a-Ga-Zn-O (cation ratio Ga:Zn = 1:1), O atom (bonded to 3 Ga; 3.40 Å from the defect) at an O vacancy (charge +2; the missing O was bonded to 3 Ga; nearest metals Ga at 1.8 Å, Ga at 2.2 Å, Ga at 2.5 Å, Zn at 2.9 Å and Zn at 3.8 Å) / DFT (r2SCAN) (remark: such values missed their lab check; a learned potential made the glass; includes a lasting rearrangement of the glass) / ¹⁷O C_Q: 5.42 MHz / asymmetry η_Q of the quadrupole coupling tensor: 0.21
amorphous InGaZnO4 surface model (OH coverage = 6.9 nm⁻²), band of the O-H stretch of hydrogen-bonded OH bonded to Ga and In (one mode per cell) at the reacting site before the step O-H* + AlMe3 → O-AlMe2* + CH4, cell area 1.2 nm² / r2SCAN+rVV10 (remark: not checked against measurements; one small patch, and a learned potential made the glass) / integrated IR absorption intensity per cell, polarised along the surface normal: 9.3 km/mol
Ni2Si (dinickel silicide) [No. 62], S interstitial migration, direction of minimum diffusion coefficient: [001] / r2SCAN + harmonic transition-state theory (remark: not checked against measurements; the small cell strains the interstitial, raising its energy; the small cell strains the saddle, raising its energy; an unconverged hop may be higher; most of the impurity would be trapped at vacancies, so a measured diffusivity would be lower) / log10 of the diffusion coefficient in m²/s at 100 °C: -14.3 / log10 of the diffusion coefficient in m²/s at 400 °C: -11.0 / log10 of the diffusion coefficient in m²/s at 800 °C: -9.6 / diffusion activation energy Q (from the slope of the Arrhenius plot at 400 °C): 0.52 eV / log10 of the diffusion pre-exponential factor D_0 (m²/s) at 400 °C: -7.1
S at the Si site with added H near the SiO2/Si(001) interface, interface structure 3, depth in Si = 3.7 Å, relative to interface 1 / DFT (r2SCAN) (remark: one site in one model; not checked against measurements) / energy change on passivation, with atoms exchanged with H2 molecules and the Fermi level at the centre of the silicon band gap (negative if energy is released): -0.58 eV
[Cu(H2PO2)(H2O)2]⁰(aq), T-shaped, singlet, ligand bound by 1 O; ligand, in any protonation state: hypophosphite / B3LYP-D4/C-PCM with 12 explicit outer waters / average distance from copper to the oxygen donor atoms of the ligand: 1.929 Å / mean Cu–O(H2O) bond length: 2.171 Å / number of H-bonds donated to outer-shell waters: 4 / number of solute–outer water hydrogen bonds with the solute as acceptor: 6
bixbyite indium oxide, nearest-neighbor Mo(In)–O(i) pair, ground-state structure at each charge state q / hybrid DFT (HSE06) (remark: not checked against measurements) / defect level E(+3/+1) − E_v, hydrostatic strain with ΔV/V₀ = -1.5%: 1.120 eV / defect level E(+3/+1) − E_v, hydrostatic strain with ΔV/V₀ = +1.5%: 1.198 eV / ε(+3/+1) − E_VBM at -2% (001) biaxial strain, lowest-energy orientation: 1.103 eV / ε(+3/+1) − E_VBM at +2% (001) biaxial strain, lowest-energy orientation: 1.187 eV / thermodynamic transition level (+3/+1) relative to the valence band maximum, uniaxial stress along [110] giving -1% strain, energetically preferred orientation: 1.131 eV / thermodynamic transition level (+3/+1) relative to the valence band maximum, uniaxial stress along [110] giving +1% strain, energetically preferred orientation: 1.161 eV
RuO2 (ruthenium dioxide) [No. 136], phosphorus trapped by the oxygen vacancy, P coordinated to 3 O, host Ru in off-lattice positions / r2SCAN+rVV10 on rescaled r2SCAN geometries (remark: not checked against measurements; run without spin, though r2SCAN would give the crystal moments) / binding energy E_b between the vacancy and the P interstitial (zero-point vibrations omitted, positive if binding is favourable): 2.17 eV / E_b(P–vacancy) for interstitial P (positive = bound, incl. r²SCAN ZPE): 2.18 eV
V_O defect in the vicinity of the interface between HfO2 and the Ga-terminated (001) surface of GaAs, 5.7 Å into the amorphous HfO2 from interface 2, the lower cation-terminated (001) face of GaAs against HfO2, at a site bonded to 3 Hf, Fermi level at the VBM of GaAs, against O2 molecules / HISS (remark: one site in one model; not converged with the cell's size; not checked against measurements) / formation energy for a defect charge of +1: 3.91 eV
a-In-Ga-O (cation ratio In:Ga = 3:1), O atom (bonded to 2 In and 1 Ga; 2.60 Å from the defect) at an O vacancy (charge +2; the missing O was bonded to 2 In and 2 Ga; nearest metals Ga at 2.2 Å, Ga at 2.3 Å, In at 2.3 Å, In at 2.4 Å and Ga at 3.6 Å) / LAK on r2SCAN geometries (remark: such values missed their lab check; a learned potential made the glass) / ¹⁷O C_Q: 4.28 MHz
clean GaSb(110) surface, neutral O atom on Sb's site, 1.58 nm² surface cell / r2SCAN+rVV10 (remark: includes a rearrangement of the surface) / avg. O-host bond length (top atomic layer): 1.97 Å
a-InGaZnO (In:Ga:Zn = 2:1:1), hydroxyl's O at interstitial H (charge +1) / HSE06 ΔSCF on r2SCAN geometries (remark: a learned potential made the glass; some sites aren't minima in HSE06; some sites include a lasting rearrangement of the glass) / dispersion (1 s.d.) of oxygen 1s core-level shifts among 33 sites: 0.38 eV
isolated nickel adatom on the (110) surface of tantalum subjected to 1.5% tensile biaxial strain / transition-state theory on RPBE with r2SCAN+rVV10's prefactor (remark: not checked against measurements) / hop frequency per pathway in the easiest direction at 25 °C: 13000 s⁻¹ / hop frequency per pathway in the easiest direction at 100 °C: 570000 s⁻¹ / hop frequency per pathway in the easiest direction at 250 °C: 4.1e+07 s⁻¹ / hop frequency per pathway in the easiest direction at 400 °C: 4.3e+08 s⁻¹
ZrN [Fm-3m], free-standing 1.13 nm thick (110) film, 7 atomic layers, 300 K, current along [1-10] / PBEsol on rescaled r2SCAN geometries (remark: not checked against measurements) / ballistic electrical conductance per unit transverse length: 11.7 G₀/nm / area-normalized ballistic conductance: 0.804 ×10¹⁵ S/m² / specific ballistic conductance (G/A) divided by its bulk value: 0.702 / ratio of electrical conductivity to that of the bulk for a common constant relaxation time: 0.408 / percentage of ballistic conductance carried by majority-spin electrons: 54 %
Re at an Ta site in a-Ta39Al14N47, site-averaged / PBEsol on r2SCAN geometries (remark: not checked against measurements; a learned potential made the glass; some hops don't start from their lowest state; sites were chosen for an easy hop of the host's atom) / E_b(solute–V_Ta), neighbouring pair, positive for attraction: -0.24 eV / ΔE‡ for the hop into a neighboring Ta vacancy: 1.21 eV / excess activation energy of vacancy-mediated hopping over Ta's own (hop barrier difference less vacancy binding): -0.07 eV
AlMe2(OiPr) adsorbed on bare Cu2O(111), coverage 0.81 per nm², reacted: split into AlC4H10O (on Cu and O) and CH3 (on O), 1 Al-C bond opened / r2SCAN+rVV10 (remark: not checked against measurements; counts from the monomer, though the vapour can be largely dimers; other products may be lower) / adsorption energy with surface reaction, referenced to the gas-phase molecule (exothermic negative): -3.72 eV
wurtzite ZnO [P63mc], Ag on Zn's site next to Mg on Zn's site, charge +1, spin 1, about C1 symmetry, nucleus: Zn with 4 O at 1.95 to 2.01 Å, 3.41 Å from the atom with the most spin / hybrid DFT (HSE06) (remark: the isotropic part lacks core polarization) / ⁶⁷Zn A-tensor principal value closest to zero: -5.19 MHz / intermediate-magnitude principal value of the ⁶⁷Zn hyperfine tensor: -5.63 MHz / largest-magnitude principal value of the ⁶⁷Zn hyperfine tensor: -7.28 MHz
a free-standing (110) film of 8 cation layers cut from tetragonal (P42/nmc) HfO2, indexed on a 3.6 × 3.6 × 5.2 Å cell, bare / r2SCAN+rVV10 (remark: this method missed its lab check; it may have no barrier to the lower form; only metastable) / deviation of the cation interplanar spacing d_7,8 from its bulk value (planes indexed from the higher-vacuum-level surface): 4.9 %
a-In-Zn-O (cation ratio In:Zn = 1:2), Zn atom (bonded to 4 O; 2.62 Å from the defect) at interstitial H (charge -1; as a hydroxyl; nearest metals Zn at 2.5 Å, Zn at 2.6 Å, Zn at 2.6 Å, In at 2.7 Å and In at 2.7 Å) / LAK on r2SCAN geometries (remark: such values missed their lab check; a learned potential made the glass; it may ionize in a larger cell; metals trap two of the electrons, and in HSE06 such forms are almost never as stable as charge +1; includes a lasting rearrangement of the glass) / ⁶⁷Zn NMR quadrupolar coupling parameter C_Q: 19.1 MHz
Σ11 (113) symmetric tilt grain boundary about the [1-10] axis in fluorite CoSi2, with Sn substituting for Co, GB solute coverage = 1.07 atoms nm⁻² / RPBE (remark: not checked against measurements) / segregation energy at the most favorable site relative to the corresponding bulk CoSi2 site, negative if segregating: -0.77 eV
amorphous-phase GeSe2, reaction Se-Se + CH3OH → Se-OCH3 + H-Se of one molecule with one Se-Se bond, at one 2.36 Å bond picked for a low transition state, with the attacked Se bonded to 1 Ge and 1 Se, and the leaving Se to 1 Se and 1 Ge at an angle of 101° to the bond / PBE0-D3(BJ) on r2SCAN+rVV10 geometries (remark: not checked against measurements; a learned potential made the glass) / insertion energy of the intact molecule from the gas phase to a site beside the bond in the empty glass: -0.32 eV
an O vacancy near the interface of amorphous ZrO2 on amorphous SiO2, 0.3 Å into the amorphous ZrO2 from interface 1 / DFT (r2SCAN) (remark: one site in one model; a metastable level in HSE06; a lower structure may be missing; the same calculation in HSE06 missed its lab check) / (+2/+1) charge transition level above the VBM of amorphous ZrO2: 3.28 eV
CH3CCHC/Ir(100) adsorption system / rev-vdW-DF2 / d(C_ads–Ir_surf), shortest: 1.93 Å / r_max(C–C), adsorbate-internal bonds: 1.50 Å / adsorbate C–H bond length: 1.10 Å
reactant complex of the gas-phase abstraction Ru(Me-amd)2(CO)2 + CH3 → Ru(CH3NC(CH3)NCH2)(Me-amd)(CO)2 + CH4, doublet; Me-amd: N,N'-dimethylacetamidinate / ωB97X-D3(BJ) / C-H bond length (bond that breaks during the reaction): 1.11 Å / MBO of the C–H bond that breaks in the reaction: 0.94 / C-H internuclear distance for the bond formed in going from reactants to products: 3.21 Å / C-H Mayer bond order (bond formed by the reaction): 0.00
CF2C(O)CC(CF)O* → CC(O)CC(CF2)O* + F* on Al/Cu-terminated η2-CuAl(001) (axes b < c < a) / optB88-vdW//rev-vdW-DF2 (remark: the same calculation in rev-vdW-DF2 missed its lab check; no saddle, as the path falls straight to the products) / barrier along the proposed path, relative to the adsorbed reactant: 0.04 eV